1. Pb2 Pd1 (space group I4/mcm): r2SCAN colour parameter L* 85, a* 0.00, CIELAB b* (+ yellow, − blue) 4, C*_ab 4
2. Ca2 Ga3 Zn1 (space group Fmmm): r2SCAN colour parameter L* 85, a* -2, CIELAB b* (+ yellow, − blue) 15, C*_ab 16
3. Pd2Ge (space group Pnma): r2SCAN colour parameter L* 80, a* -3, CIELAB b* (+ yellow, − blue) 5, C*_ab 6
4. Al3 La2 Pd4 Sn1 (space group P-4m2): r2SCAN colour parameter L* 82, a* -1, CIELAB b* (+ yellow, − blue) 14, C*_ab 14